Simulation summary

Formula, Case, Functional, Remark, High-frequency dielectric constant perpendicular to the c axis, High-frequency dielectric constant parallel to the c axis
wurtzite AlN alloyed with B at 4.17% of the cation sites, "film orientation (0001), -3% biaxial strain, Al₄₆B₂N₄₈ simulation cell, one quasi-random structure", DFT-r2SCAN, the same calculation in r2SCAN+rVV10 missed its lab check, 4.15, 4.42
wurtzite AlN with B on 8.33% of the cation sites and Lu on 8.33% of the cation sites, "stress-free, one quasi-random Al40B4Lu4N48 cell", DFT (LDA), the same calculation in r2SCAN+rVV10 missed its lab check, 4.87, 5.01
"AlN (wurtzite), Ga content 16.7% and Y content 16.7% of cation sites", "stress-free, Al₃₂Ga₈Y₈N₄₈ SQS supercell, one configuration", r2SCAN+rVV10, this method missed its lab check, 4.93, 5.03
wurtzite AlN alloyed with In at 16.7% of the cation sites, "film orientation (0001), +1% biaxial strain, Al₄₀In₈N₄₈ simulation cell, one quasi-random structure", DFT-r2SCAN, the same calculation in r2SCAN+rVV10 missed its lab check, 4.61, 4.78
"AlN (wurtzite), Zn content 16.7% and Ti content 16.7% of cation sites", "film orientation (0001), 0% biaxial strain, Al₃₂Zn₈Ti₈N₄₈ simulation cell, one quasi-random structure", DFT (LDA), the same calculation in r2SCAN+rVV10 missed its lab check, 5.74, 6.12
wurtzite ZnO alloyed with Mg at 58.3% of the cation sites, "stress-free, Mg₂₈Zn₂₀O₄₈ SQS supercell, one configuration", DFT-r2SCAN, the same calculation in r2SCAN+rVV10 missed its lab check, 3.27, 3.34
wurtzite ZnO alloyed with Be at 16.7% of the cation sites, "stress-free, Zn₄₀Be₈O₄₈ SQS supercell, one configuration", DFT-HSE06, the same calculation in r2SCAN+rVV10 missed its lab check, 3.60, 3.67
"wurtzite AlN with Y on 25% of the cation sites, with the dopants filling whole columns along c", "stress-free, Al36Y12N48 cell", DFT-HSE06, the same calculation in r2SCAN+rVV10 missed its lab check, 4.79, 4.76
"GaN (wurtzite), Li content 8.33% and Nb content 8.33% of cation sites", "stress-free, Ga₄₀Li₄Nb₄N₄₈ SQS supercell, one configuration", r2SCAN+rVV10, this method missed its lab check, 5.95, 6.31
"GaN (wurtzite), Zn content 25% and Si content 25% of cation sites", "stress-free, Ga₂₄Zn₁₂Si₁₂N₄₈ SQS supercell, one configuration", DFT (LDA), the same calculation in r2SCAN+rVV10 missed its lab check, 5.57, 5.75
"GaN (wurtzite), Mg content 25% and Si content 25% of cation sites", "stress-free, Ga₂₄Mg₁₂Si₁₂N₄₈ SQS supercell, one configuration", DFT-PBEsol, the same calculation in r2SCAN+rVV10 missed its lab check, 5.26, 5.44
"AlN (wurtzite), Mg content 16.7% and Sn content 16.7% of cation sites", "stress-free, Al₃₂Mg₈Sn₈N₄₈ SQS supercell, one configuration", DFT (LDA), the same calculation in r2SCAN+rVV10 missed its lab check, 5.05, 5.32
"AlN (wurtzite), In content 8.33% and La content 8.33% of cation sites", "stress-free, Al₄₀In₄La₄N₄₈ SQS supercell, one configuration", DFT-r2SCAN, the same calculation in r2SCAN+rVV10 missed its lab check, 4.88, 5.00
"AlN (wurtzite), Zn content 8.33% and Hf content 8.33% of cation sites", "stress-free, Al₄₀Zn₄Hf₄N₄₈ SQS supercell, one configuration", DFT (LDA), the same calculation in r2SCAN+rVV10 missed its lab check, 4.94, 5.26
cation-substituted wurtzite AlN with 12.5 Mg and 12.5 Hf atoms per 100 cation sites and the dopants filling whole columns normal to the basal plane, "no external stress, supercell composition Al₃₆Mg₆Hf₆N₄₈", r2SCAN+rVV10, this method missed its lab check, 4.58, 4.80
wurtzite GaN with Ca on 8.33% of the cation sites and Zr on 8.33% of the cation sites, "(0001) film at 0% biaxial strain, one quasi-random Ga40Ca4Zr4N48 cell", DFT-r2SCAN, the same calculation in r2SCAN+rVV10 missed its lab check, 5.72, 5.89